triclinic AuAg3O4 in P-1 was studied in PBEsol (remark: doubtful: it relaxed to a cell whose proportions differ from the given one's by over 8%), where its volume equals 14.7 A^3/atom.
Within HSE06, indium replacing aluminum (In_Al) (next to 4 Al, 2 Nb and 6 Ti) in orthorhombic Al3NbTi2 in Cmmm (substituted fraction x = 1/18) is found to have a substitution energy of 0.59 eV.
Cr substituting for Ti in L12 TiPt3 in Pm-3m (1 in 8) was studied in PBEsol (remark: doubtful), where its substitution energy equals 2.33 eV.
Within r2SCAN, the (110) surface plane of tetragonal ZnCo4Hf5 in P4/mmm (4.4 Å thick film) is found to have a magnetic moment of 0.05 Bohr magnetons per atom.
Within HSE06, monoclinic Sr6S5Se in C2/m is found to have a computed band gap of 3.37 eV.
Within PBEsol, the (010) surface plane of monoclinic ZrRb2Cl4Br2 in C2/m (10.9 Å thick film) is found to have an electron affinity χ of 3.73 eV.
A neutral Ga-on-As antisite (site 2 of 2) in Ga5As4Sb in I-4m2 (30-atom cell, from the pure elements) was studied in LDA (remark: doubtful: it includes the strain energy of another functional's geometry), where its formation energy E_f equals 1.70 eV.
Within PBEsol, the (100) surface plane of tetragonal GaRh3 in I4/mmm (7.7 Å thick film) is found to have a surface energy of 2.34 J m-2.
Within optPBE-vdW, neutral antisite bismuth on the zinc sublattice (Bi_Zn) in cubic BiZnTi6 in Pm-3 (32-atom simulation cell) is found to have an electronic DOS in a window of about ±0.4 eV centered on the Fermi energy of 1.458 states/eV per atom.
Within r2SCAN+D3(BJ)-ATM, the neutral copper self-interstitial (Cu_i) in rhombohedral AlCu2Ca in R-3m (32-atom simulation cell) is found to have an electronic DOS in a window of about ±0.4 eV centered on the Fermi energy of 0.406 states/eV per atom.
trigonal PtNaRbF6 in P312 was studied in HSE06, where its computed widest DOS gap near the Fermi level EF equals 5.008 eV and its computed gap between the highest occupied and lowest unoccupied levels equals 5.008 eV.
The (101) surface plane of tetragonal Zn5Zr4Ca in P4/mmm (9.9 Å thick film) was studied in HSE06, where its work function equals 3.57 eV.